Computed values

With rev-vdW-DF2, we obtain for the band of the Si-O stretch of OH bonded to Hf and Si (one mode per cell) at the reacting site before the step O-HfI3* + H2S → O-HfI2(SH)* + HI (earlier: HfI4 binds at O-H and loses I as HI) on OH-terminated α-cristobalite SiO2(101) with 4.9 single Si-OH groups per nm² (supercell cross-section 1.6 nm²) (remark: not checked against measurements; less sure, as it couples to atoms that were held) an out-of-plane IR intensity per cell of 48 km/mol.